Computed values

rev-vdW-DF2 gives the splitting of adsorbed SiHCl into adsorbed SiH and one chlorine adatom on the silicon-terminated (210) face of HfSi (axis lengths b < c < a) (remark: not checked against measurements) a reaction energy (each species adsorbed separately) of -0.16 eV.
rev-vdW-DF2 gives the reaction Mo(NH2)(HF)F3* → Mo(NH2)F3* + HF* on Mo/N-terminated β-Mo2N(001) (remark: this method puts whole depositions too far uphill) a reaction energy (each species adsorbed separately) of -0.09 eV.
HSE06-D3(BJ)//r2SCAN+rVV10 gives the reaction O-H* + Ru(EtCp)2 → O-Ru(EtCp)* + EtCpH (Ru(EtCp)2 = bis(ethylcyclopentadienyl)ruthenium) at a full inhibitor layer of CF3COOH (bound by CF3COOH + OH* → C2O2F3* + H2O; 3.4 per nm²), less one molecule per cell, on amorphous SiO2 with 4.1 OH per nm² (1.45 nm² cell) (remark: not checked against measurements; one patch of a glass that a learned potential made; the slab has a lower form) a reaction energy (from the separated reactants to the adsorbed products) of 1.48 eV.
optB88-vdW//rev-vdW-DF2 predicts that the decomposition of surface-bound CHCHCCH₂O to surface-bound CCHCCH₂O and hydrogen adatom on Ru(101̄1) (remark: not checked against measurements) has a reaction energy (each species adsorbed separately) of 0.01 eV.
optB88-vdW//rev-vdW-DF2 gives Zn–F bond cleavage in adsorbed ZnF on W(110), leaving Zn* and F* (remark: this method puts whole depositions too far uphill) a reaction energy (each species adsorbed separately) of -0.25 eV.
RPBE//rev-vdW-DF2 predicts that the elementary step RhCl(PF₃)* → Rh(PF₃)* + Cl* on the Si-terminated (011) surface of MnP-type RhSi (axes b < a < c) (remark: this method puts whole depositions too far uphill) has a reaction energy (each species adsorbed separately) of -0.36 eV.
optB88-vdW//rev-vdW-DF2 predicts that the reaction Al(dmap)Cl2* → AlCl2* + dmap* on Al/Ni-terminated NiAl(110) (dmap: 1-dimethylamino-2-propoxide) (remark: this method puts whole depositions too far uphill; an adsorbate has partly split) has a reaction energy (each species adsorbed separately) of 0.85 eV.
optB88-vdW//r2SCAN+rVV10 predicts that the reaction [C2H5O]* + MoO2Cl2 → Cl* + [C2H5O]MoO2Cl at a full inhibitor layer of ethanol (bound by EtOH → C2H5O* + ½ H2; 5.4 per nm²) on clean Co(0001) surface (1.47 nm² cell) (remark: not checked against measurements) has a reaction energy (from the separated reactants to the adsorbed products) of -1.53 eV.